Calculated properties

hydroxylated monoclinic ZrO2(001), with 7.5 bridging OH per nm², after adsorbing 3.7 HF per nm², 1.07 nm² cell | r2SCAN+rVV10 | mean Bader charge before modification of surface O bonded to 1 H of the added atoms: -1.25 e | post-modification mean Bader charge of surface O bound to 1 added H: -1.27 e | avg. O-Zr back bond length, surface before modification, intact bonds, surface O with 1 added H: 1.991 Å | mean d(O–Zr) of intact back bonds, post-modification, surface O with 1 added H: 2.145 Å
sublimation 1/2 Al2(CH2SiMe3)4(OSiMe3)2(s) → AlC11H31OSi3(g) (CH2SiMe3 has SMILES C[Si](C)(C)[CH2-]), molecular crystal, space group P-1, Z = 2 in the primitive cell, hypothetical structure based on the In analogue | rev-vdW-DF2 (remark: this method missed its lab check on differences between like compounds; this functional's sublimation energies depend on the pseudopotentials) | ΔE$_{sub}$ (static, no vibrations): 183.5 kJ mol⁻¹ | Δ$_{sub}$H at 298 K (approximated by static Δ$_{sub}$E − 2RT): 178.5 kJ mol⁻¹
the reaction Si2H6* → SiH3SiH2* + H* on Si-terminated Mo3Si(110) precovered with 8.9 Cl per nm², 1.35 nm² cell | harmonic transition-state theory on r2SCAN+rVV10//rev-vdW-DF2 (remark: the same calculation in rev-vdW-DF2 missed its lab check on clean surfaces' barriers; an adsorbed state may be short-lived; the layer rearranges into a higher form than its reference, and a lower one may exist; no saddle, and the path may rise further) | log10 k$_{fwd}$ (s⁻¹) at 200 °C: -1.1 | log10 k$_{fwd}$ (s⁻¹) at 300 °C: 0.8 | log10 k$_{fwd}$ (s⁻¹) at 400 °C: 2.2
cubic Ag (Fm-3m, cubic), Ca diffusing by the vacancy mechanism, replacing silver, with a silver-site vacancy as its partner | DFT-r2SCAN | Bader charge of Ca in the lowest-energy configuration: 1.38 e | local magnetic moment on Ca in the most stable configuration: 0 Bohr magnetons | relaxation volume in the lowest-energy state: 4.7 Å3 | nearest calcium-silver separation in the lowest-energy state: 2.91 Å
cubic AlAs (F-43m, cubic), under uniaxial strain perpendicular to (100), in-plane lattice parameters fixed | DFT-PBEsol | tensile Cauchy stress σ at a strain of 18%: 16.0 GPa | tensile Cauchy stress σ at a strain of 21%: 17.8 GPa | tensile Cauchy stress σ at a strain of 24%: 19.3 GPa | tensile Cauchy stress σ at a strain of 27%: 20.6 GPa | tensile Cauchy stress σ at a strain of 30%: 21.5 GPa | tensile Cauchy stress σ at a strain of 33%: 21.9 GPa
H transfer to the surface (SiHCl$_3$* → SiCl$_3$* + H*) on the Si-terminated NbSi$_2$(10-12) slab with a preadsorbed I layer of 5.2 atoms nm⁻², surface cell area 1.53 nm² | optB88-vdW//rev-vdW-DF2 (remark: the same calculation in rev-vdW-DF2 missed its lab check on clean surfaces' barriers; the surface itself rearranges) | E$_a$ from the adsorbed reactant: 0.96 eV
initially bare Au(111), after adsorbing 6.9 O per nm², reaction H2O(g) → O(surface) + H2(g), 0.87 nm² cell | r2SCAN+rVV10 (remark: this method missed its lab check; a rebuilt layer, which a real surface needn't reach) | coverage-averaged reaction energy, 0 → this coverage: 2.29 eV
hydroxylated In$_2$O$_3$ (bixbyite) (111), 3.4 bridging OH/nm^2, reaction OH* + HCOOH → O2CH* + H2O (surface group's replacement), 1.78 nm² surface cell | RPBE//r2SCAN+rVV10 (remark: not checked against measurements; the product isn't quite the equation's) | reaction energy ΔE, separated reactants → separated products: -0.44 eV | ΔE$_{rxn}$ from the separated reactants to the adsorbed products, prior to desorption: -0.50 eV | desorption energy of the gas-phase product: 0.06 eV
surface step CCCHCC* → CCHCC* + C* over Al/Cu-terminated θ-CuAl$_2$(101) | rev-vdW-DF2 (remark: the saddle has no imaginary mode on a rigid slab; the barrier may be too low, as DFT didn't follow the whole path) | d(C–C) at the saddle point for the bond being cleaved: 2.45 Å | transition-state net Bader charge of the adsorbate: -4.39 e | zero-point vibrational energy correction to the forward reaction barrier: -0.06 eV
gaseous SiMe2(NEt2), name: (diethylamido)dimethylsilicon | binary-encounter-Bethe (BEB) theory on Hartree-Fock orbitals with an ωB97M-V threshold (remark: this method missed its lab check) | maximum of the total ionization cross section σ$_{ion}$(E) for electron collisions: 22.1 Å²
bare Ta(110), ordered monolayer of the thiol C12H10S (R-SH → RS* + ½ H2, R = biphenyl-4-yl) | optB88-vdW on rev-vdW-DF2 geometries (remark: not checked against measurements; a small difference, which magnifies errors) | energy change per molecule added on taking the packing density from 4.35 to 5.21 per nm² (negative if energy is released): -2.0 eV
AbC AcB-stacked HfSSe on ZrS$_2$, with HfSSe ordered Se-Hf-S from the bottom, site letters run upward, cations lowercase and anions uppercase, layers constrained to equal in-plane lattice constants | optB86b-vdW (remark: not checked against measurements) | E$_{VBM}$ − E$_{vac}$ (top side): -5.843 eV | energy of the conduction band bottom with the top-side vacuum level set to zero: -5.352 eV
transition state of the gas-phase oxidative addition Pt(CH3)2(cod) + SiH2Cl2 → Pt(SiH2Cl)(CH3)2(cod)Cl, singlet path; cod: 1,5-cyclooctadiene | ωB97X-D3(BJ) | r_Si–Cl (breaking bond): 2.22 Å | Mayer bond order for the Si-Cl bond being cleaved: 0.82 | forming Pt–Si bond length: 2.43 Å | MBO of the forming Pt–Si bond: 0.66 | forming Pt–Cl bond length: 2.50 Å | MBO of the forming Pt–Cl bond: 0.34
cubic W (Im-3m, cubic), one argon atom captured by a single vacancy, 14-fold W-coordinated Ar, vacancy E$_f$ included, Ar chemical potential set by Ar gas | r2SCAN+rVV10 on rescaled r2SCAN geometries (remark: not checked against measurements) | solution energy without ZPE correction: 9.91 eV | E$_{sol}$ incl. r2SCAN ZPE: 9.94 eV
LiNbO3-type LiTaO$_3$, Ta-site Cu | DFT-r2SCAN | Cu–O nearest-neighbour bond length for charge -4: 2.07 Å | Cu displacement from the ideal lattice site, charge state -4: 0.07 Å
Ga on Hf's site in amorphous Hf41Si11N48, mean over sites | RPBE on r2SCAN geometries (remark: not checked against measurements; a learned potential made the glass) | substitution energy with bulk Ga and bulk Hf as reference states: 2.83 eV